Calculated properties

When a •Si≡Si_3 centre near the interface of Si(001)/SiO2/Hf0.5Zr0.5O2 (0.7 Å into the Si from interface 4, the lower (001) face of Si against SiO2) is calculated with hybrid DFT (HSE06) (remark: one site in one model; shallow levels aren't counted), the stable charge with the Fermi level at the VBM of Si is 0.00 e and the stable charge with the Fermi level at the CBM of Si is -1 e.
We ran TASK on a Si vacancy with added 3 H near the interface of SiO2 on Si(001) (model 3) (3.4 Å into the Si from interface 1) (remark: one site in one model; shallow levels aren't counted) and found that its stable charge with the Fermi level at the VBM of Si is 0.00 e and its stable charge with the Fermi level at the CBM of Si is -1 e.
We ran HISS on an O vacancy near the interface of HfO2/SiO2 on Si(001) (1.1 Å into the amorphous HfO2 from interface 2, the first interface of SiO2 with HfO2, at a site bonded to 3 Hf) (remark: one site in one model; shallow levels aren't counted; a lower structure may be missing) and found that its stable charge with the Fermi level at the VBM of Si is 2 e and its stable charge with the Fermi level at the CBM of Si is 0.00 e.
We ran DFT (r2SCAN) on interstitial H near the Si(001)/Si4O5N2 interface (5.5 Å into the Si from interface 1, bonded to 2 Si at charge +1, bonded to 1 Si at charge -1) (remark: one site in one model; shallow levels aren't counted; its depth differs with its charge) and found that its stable charge with the Fermi level at the VBM of Si is 1 e and its stable charge with the Fermi level at the CBM of Si is -1 e.
We ran hybrid DFT (HSE06) on a dangling bond of Si3≡Si• type near the Si(001)/HfO2 interface (0.6 Å into the Si from interface 1, the upper (001) face of Si against HfO2) (remark: one site in one model; shallow levels aren't counted; a nearby site is lower; a lower state of another sort isn't counted) and found that its stable charge with the Fermi level at the VBM of Si is 1 e and its stable charge with the Fermi level at the CBM of Si is -1 e.
When a Si vacancy near the Si3N4/Si(001) interface (3.8 Å into the Si from interface 1) is calculated with DFT (r2SCAN) (remark: one site in one model; shallow levels aren't counted; the defect moves or rebonds away from this site; includes a wider rearrangement of the stack; the carrier is trapped on other atoms nearby), the stable charge with the Fermi level at the VBM of Si is 0.00 e and the stable charge with the Fermi level at the CBM of Si is -2 e.
When interstitial H near the interface of ZrO2/SiO2 on Si(001) (6.5 Å into the Si from interface 1, the upper (001) face of Si against SiO2, bonded to 2 Si at charge +1, bonded to 1 Si at charge -1) is calculated with hybrid DFT (HSE06) (remark: one site in one model; shallow levels aren't counted; its depth differs with its charge), the stable charge with the Fermi level at the VBM of Si is 1 e and the stable charge with the Fermi level at the CBM of Si is -1 e.
We ran TASK on near-interface trivalent silicon (two Si back bonds, one O back bond), Al2O3/SiO2 bilayer on Si(001) (0.6 Å into the Si from interface 1, the upper (001) face of Si against SiO2) (remark: one site in one model; shallow levels aren't counted) and found that its stable charge with the Fermi level at the VBM of Si is 0.00 e and its stable charge with the Fermi level at the CBM of Si is -1 e.
We ran HISS on a Si dangling bond (backed by three Si) near the interface of Al2O3 on Si(001) (0.6 Å into the Si from interface 2, the lower (001) face of Si against Al2O3) (remark: one site in one model; shallow levels aren't counted) and found that its stable charge with the Fermi level at the VBM of Si is 1 e and its stable charge with the Fermi level at the CBM of Si is -1 e.